With r2SCAN+rVV10, we obtain for AgCuSbTe3 (space group P21/m) a V/N of 27 Å³/atom. Calculations on Cs7Co4Se8 (space group C2/c) with r2SCAN+rVV10 yield a V/N of 34 Å³/atom.